{"compound": "SnAu2Ho2 (101)", "space_group": "P4_2/mnm", "system": "HoAu termination above Sn", "method": "r2SCAN meta-GGA", "surface energy [J/m2]": 1.07}
{"compound": "LiTiO(PO4) (lithium titanyl phosphate)", "space_group": "Pnma", "system": "(100) surface plane, O termination above O, Ti, O2P and O", "method": "r2SCAN meta-GGA", "surface energy [J/m2]": 1.40}